Calculated properties

Calculations on the (110) surface of diamond-cubic Ge (Fd-3m) (16.1 Å film, hydrogen-capped) with PBEsol yield a distance between the film's outermost nuclei other than H of 13.98 Å and a shortest distance between two atoms other than H of 2.441 Å.